{"formula": "Cs4MnF6", "sg": "R-3c", "case": "gap: HSE06, wavelength: 589, thickness: 500", "xc": "r2SCAN+U", "calculated Kane energy of the transition across the least direct gap [eV]": 0.00}
{"formula": "Lu4Al2O9", "sg": "No. 14", "xc": "HSE06 hybrid DFT", "volume [Å³/atom]": 13.0}
{"formula": "U2PtAl3", "sg": "P63/mmc", "case": "(10-10) surface", "xc": "r2SCAN meta-GGA", "adsorption energy of whole N2 in r2SCAN [eV]": -2.19}
{"formula": "K2CuNbSe4", "sg": "No. 70", "xc": "r2SCAN+rVV10", "volume [Å³/atom]": 28.4}
{"formula": "CdZn4Se4S", "sg": "Imm2", "xc": "r2SCAN meta-GGA", "bulk modulus [GPa]": 64}
{"formula": "In4GeS4", "sg": "No. 205", "case": "aluminum at an interstitial site (Al_i)", "xc": "the study of a defect (r2SCAN, against HSE06's band edges)", "defect's formation energy in mid-gap, under the growth that favours it [eV]": 0.83, "interstitial's formation energy in mid-gap, from its element [eV]": -0.32}
{"formula": "(NO2)8Pd(AsF6)7F6", "sg": "No. 2", "xc": "r2SCAN+rVV10", "shear modulus [GPa]": 12, "Young's modulus [GPa]": 30}
{"formula": "BaHgSe2", "sg": "No. 26", "xc": "r2SCAN+rVV10", "shear modulus [GPa]": 17, "Young's modulus [GPa]": 45}